- CuZn2GaS4 [I-42m], Ag substituting for Zn, 1 in 8: r2SCAN+rVV10 substitution energy E_sub 2.16 eV
- half-Heusler lithium zinc arsenide: PBE isotropic shear modulus μ (Hill approximation) 40.20 GPa, isotropic Young's modulus in the Voigt–Reuss–Hill (VRH) scheme 96.95 GPa, elastic stiffness constant C11 101.7 GPa, elastic stiffness constant C12 31.53 GPa, elastic stiffness constant C44 44.02 GPa, Hill-averaged Poisson ratio 0.206
- AgLiCl2 [R-3m], (10-10) surface, 4.3 Å film: HSE06@PBE calculated lowest direct band-gap energy E_dir 2.966 eV
- Fe2Ni, (10-10)-oriented slab, around 10 Å thick, {211} surface in the parent cubic setting, substitutional Ru on the outermost Fe sites: PBE net spin moment 1.54 μB/atom
- Ge2TiSnO6 [R3m, rhombohedral], Nb on the Ti site (Nb_{Ti}), site fraction 1/4: PBE substitution energy E_sub 1.24 eV
- ordered Mg0.5Cd0.5Te [R3m, rhombohedral], (11-20) face, film thickness 6.9 Å: HSE06 ionization energy 5.96 eV
- Heusler VCo2Sn, (110) face, film thickness 8.4 Å: PBEsol mean distance to the closest neighbouring atom 2.385 Å, separation of the film's two opposite outermost atomic planes 6.994 Å, shortest interatomic distance 2.291 Å
- ScFeCl6 [R3, rhombohedral]: LDA net spin moment 0.62 μB/atom
- Ag2GeS3 [Cmc2_1, orthorhombic], (010) face, film thickness 10.6 Å: PBE electron affinity χ 4.69 eV
- YScTa2O8 [P2], Zr substituting for Sc, 1 in 4: r2SCAN net magnetic moment of the simulation cell (spin only) 1 μB, maximum atom-resolved spin moment 0.061 μB
- In2SeS [P-3m1], sheet, 1 layer: PBE+D3(BJ) (remark: doubtful) electron affinity χ 4.36 eV
- Pb2NiWO6 (lead nickel tungstate) [Fm-3m, cubic]: HSE06 net spin moment 0.20 μB/atom
- BaSrRuO4 [I4mm], (100) surface, 5.8 Å film: PBEsol work function Φ 3.18 eV
- Hf2Ta3C5 [C2/m, monoclinic], P on the C site (P_{C}) (next to 6 Hf), site fraction 1/15: PET-MAD-S 1.6 (machine-learned potential) substitution energy E_sub 0.87 eV
- hcp In [P63/mmc], V substituting for In, 1 in 36: r2SCAN (remark: doubtful: it includes the strain energy of another functional's geometry) substitution energy E_sub 0.90 eV
- Hf2TiS6 [C2/m, monoclinic], free-standing 2D crystal, 2L: LDA electron affinity χ 5.85 eV